At the rev-vdW-DF2 level, the ligand-elimination step Ir(CH2CHCH2)* + O* → Ir* + CH2CH(CH2)O* on Ir(111) (remark: the saddle is only one stage's, and another may be higher; DFT didn't follow the whole path) shows a Ir-C distance in the transition state (breaking bond) of 2.05 Å, a C-O distance in the transition state (forming bond) of 2.01 Å, a magnitude of the transition state's imaginary frequency (rigid slab) of 431 cm-1, a net Bader charge on the adsorbate in the transition state of -0.65 e and a zero-point correction to the forward barrier of -0.06 eV.